Calculated properties

| crystal | system | functional | E$_{form}$ (E$_F$ at midgap) [eV] |
|---|---|---|---|
| NASICON-type O$_{12}$P$_3$RbSn$_2$ | Sn vacancy, growth environment most conducive to this defect, lattice site 6c (0, 0, 0.34) | r2SCAN with HSE06 band edges | 7.73 |